- C10H14Cl6N4Sn [P-1, no. 2]: r²SCAN+rVV10 minimum nitrogen–hydrogen bond distance d_min 1.01 angstrom, minimum carbon–hydrogen bond distance d_min 1.08 angstrom, minimum carbon–nitrogen bond distance d_min 1.33 angstrom, minimum hydrogen–chlorine bond distance d_min 2.31 angstrom, minimum tin–chlorine bond distance d_min 2.45 angstrom
- V3SnN [Cmcm, no. 63]: DFT (r2SCAN) magnitude of the spin contribution to the vanadium magnetic moment in the presence of SOC 0.98 μ_B